Ho4Rh7Ge6 in Im-3m; r2SCAN meta-GGA; plasma frequency ω_p: 2.9 eV; root-mean-square Fermi velocity: 0.31 ×10⁶ m/s; spin-summed Fermi-level DOS: 0.54 per eV per atom; electron–phonon coupling constant λ: 0.36; transport electron-phonon coupling constant: 0.38; median phonon energy weighted by α_tr²F(ω)/ω: 17 meV
LaPd2Al3 in P6/mmm; r2SCAN meta-GGA; plasma frequency ω_p: 5.6 eV; root-mean-square Fermi velocity: 0.71 ×10⁶ m/s; spin-summed Fermi-level DOS: 0.43 per eV per atom; electron–phonon coupling constant λ: 0.43; transport electron-phonon coupling constant: 0.44; median phonon energy weighted by α_tr²F(ω)/ω: 13 meV
Sc2O in I4_1/amd; r2SCAN meta-GGA; ω_p (E ∥ a): 2.3 eV; c-axis plasma frequency: 3.1 eV
antiperovskite SrPt3P; PBEsol+SOC; plasma frequency ω_p: 3.4 eV; root-mean-square Fermi velocity: 0.42 ×10⁶ m/s; spin-summed Fermi-level DOS: 0.45 per eV per atom; electron–phonon coupling constant λ: 1.25; transport electron-phonon coupling constant: 1.04; median phonon energy weighted by α_tr²F(ω)/ω: 5.8 meV
CrB-type ThCo; r2SCAN meta-GGA; ω_p (E ∥ a): 6.0 eV; plasma frequency along the b axis: 4.0 eV; c-axis plasma frequency: 6.0 eV
YPdAuSi2 in I-4m2; PBEsol+SOC; ω_p (E ∥ a): 4.9 eV; c-axis plasma frequency: 6.2 eV
strontium subnitride in R-3m; r2SCAN meta-GGA; plasma frequency ω_p: 2.6 eV; root-mean-square Fermi velocity: 0.52 ×10⁶ m/s; ħω_ln: 21 meV; Allen–Dynes root-mean-square phonon frequency ω_2: 28 meV; λ⟨(ħω)²⟩: 61 meV²; phonon energy at which the cumulative electron-phonon coupling λ(ω) reaches half its total: 19 meV
ordered W0.75Mo0.25 in Fm-3m; r2SCAN meta-GGA; plasma frequency ω_p: 7.3 eV; root-mean-square Fermi velocity: 0.89 ×10⁶ m/s; ħω_ln: 20 meV; Allen–Dynes root-mean-square phonon frequency ω_2: 22 meV; λ⟨(ħω)²⟩: 140 meV²; phonon energy at which the cumulative electron-phonon coupling λ(ω) reaches half its total: 21 meV
C15 NbCr2 in Fd-3m; r2SCAN meta-GGA; plasma frequency ω_p: 4.0 eV; root-mean-square Fermi velocity: 0.28 ×10⁶ m/s; spin-summed Fermi-level DOS: 1.13 per eV per atom; electron–phonon coupling constant λ: 0.95; transport electron-phonon coupling constant: 0.94; median phonon energy weighted by α_tr²F(ω)/ω: 21 meV
rock-salt titanium monocarbide; r2SCAN meta-GGA; plasma frequency ω_p: 3.8 eV; root-mean-square Fermi velocity: 0.67 ×10⁶ m/s; spin-summed Fermi-level DOS: 0.12 per eV per atom; electron–phonon coupling constant λ: 0.21; transport electron-phonon coupling constant: 0.22; median phonon energy weighted by α_tr²F(ω)/ω: 64 meV
TmRuGe in Pnma; r2SCAN meta-GGA; plasma frequency ω_p: 3.2 eV; root-mean-square Fermi velocity: 0.30 ×10⁶ m/s; ħω_ln: 13 meV; Allen–Dynes root-mean-square phonon frequency ω_2: 16 meV; λ⟨(ħω)²⟩: 160 meV²; phonon energy at which the cumulative electron-phonon coupling λ(ω) reaches half its total: 14 meV
LaPdPb in P-62m; PBEsol+SOC; plasma frequency ω_p: 2.2 eV; root-mean-square Fermi velocity: 0.37 ×10⁶ m/s; ħω_ln: 9.4 meV; Allen–Dynes root-mean-square phonon frequency ω_2: 11 meV; λ⟨(ħω)²⟩: 21 meV²; phonon energy at which the cumulative electron-phonon coupling λ(ω) reaches half its total: 9.4 meV
epsilon-zirconium dihydride; r2SCAN meta-GGA; plasma frequency ω_p: 3.7 eV; root-mean-square Fermi velocity: 0.53 ×10⁶ m/s; ħω_ln: 19 meV; Allen–Dynes root-mean-square phonon frequency ω_2: 58 meV; λ⟨(ħω)²⟩: 740 meV²; phonon energy at which the cumulative electron-phonon coupling λ(ω) reaches half its total: 16 meV
ThHg2 in P6_3/mmc; PBEsol+SOC; plasma frequency ω_p: 2.0 eV; root-mean-square Fermi velocity: 0.31 ×10⁶ m/s; ħω_ln: 7.7 meV; Allen–Dynes root-mean-square phonon frequency ω_2: 9.1 meV; λ⟨(ħω)²⟩: 23 meV²; phonon energy at which the cumulative electron-phonon coupling λ(ω) reaches half its total: 8.0 meV
SmNiSi2 in Cmcm; r2SCAN meta-GGA; plasma frequency ω_p: 4.7 eV; root-mean-square Fermi velocity: 0.61 ×10⁶ m/s; spin-summed Fermi-level DOS: 0.38 per eV per atom; electron–phonon coupling constant λ: 0.39; transport electron-phonon coupling constant: 0.39; median phonon energy weighted by α_tr²F(ω)/ω: 20 meV
LaPt4In in F-43m; PBEsol+SOC; plasma frequency ω_p: 2.9 eV; root-mean-square Fermi velocity: 0.36 ×10⁶ m/s; spin-summed Fermi-level DOS: 0.46 per eV per atom; electron–phonon coupling constant λ: 0.73; transport electron-phonon coupling constant: 0.72; median phonon energy weighted by α_tr²F(ω)/ω: 5.7 meV